Simulation summary

Within DFT-HSE06, cobalt at the tin position (Co_Sn) in rutile SnO2 (space group No. 136) (charge +1, spin 1, about C2v symmetry, nucleus: Sn with 6 O at 2.06 to 2.09 Å, 3.15 Å from the atom with the most spin, mean of 2 alike) (remark: the ground state is unsure; the isotropic part lacks core polarization) is found to have a smallest-magnitude principal value of the ¹¹⁹Sn hyperfine tensor of 18.2 MHz, an intermediate-magnitude principal component of the tin-119 hyperfine interaction of 19.3 MHz and a largest-magnitude ¹¹⁹Sn A-tensor principal component of 19.6 MHz.